Task: estimate the PBE+D3(BJ) result for In2TeSe [R3m].
Answer: bulk modulus K 25 GPa

Q: What does PET-OMAD-S (machine-learned potential) give for CuPt-ordered In0.5Ga0.5Sb?
A: The bulk modulus K is 44 GPa.

Q: What does DFT (PBE) give for AlSb?
A: The bulk modulus K is 50 GPa.
Experimentally, AlSb (F-43m) has a bulk modulus of 57 GPa (zincblende, EDXD).

Task: estimate the r2SCAN meta-GGA result for FeMnPt6 [Fm-3m].
Answer: bulk modulus K 235 GPa

Task: estimate the DFT (PBE) result for ordered Sc0.5In0.25Ga0.25N [Cmmm].
Answer: bulk modulus K 178 GPa

Q: What does DFT (PBE) give for Mg2SSe [P-4m2]?
A: The bulk modulus K is 50 GPa.

Q: What does PET-OMat-S (machine-learned potential) give for LiMgPdSn [F-43m]?
A: The bulk modulus K is 73 GPa.

Q: What does PET-OMat-S (machine-learned potential) give for Mg5HgS6 [P3m1]?
A: The bulk modulus K is 54 GPa.